{"compound": "(0001)-oriented graphite", "system": "one impact of a neutral 36 eV Ar atom, incident along the normal, on a line that passes 0.70 Å from C at the top and 0.72 Å from C at the top, slab at 0 K, depths below the host's highest atom, negative above it", "method": "r2SCAN molecular dynamics", "remark": "one trajectory, not a mean", "change in potential energy ΔU at t = 225.5 fs [eV]": 14.87}